First-principles data

| crystal | symmetry | case | functional | result |
|---|---|---|---|---|
| Na2Mg2AsSb | P4mm | - | B1WC | theoretical lowest direct bandgap 1.547 eV |
| Ca2Mg2SiGe | Pmc2_1 | - | DFT-PBEsol | calculated density 2.822 g/cm3; mean NN distance 2.845 Å; lattice parameter a 4.406 Å; length of lattice vector b 8.274 Å; lattice parameter c 7.407 Å; mean Ca-site bond distance (CN = 16) 3.447 Å |
| YCuSnSe2S | Cc | -1.2% biaxial strain in the (100) plane | optB86b-vdW | theoretical lowest direct bandgap 1.499 eV |
| YInN2 | Pmn2_1 | - | DFT-r2SCAN | V/N 17 Å³ per atom |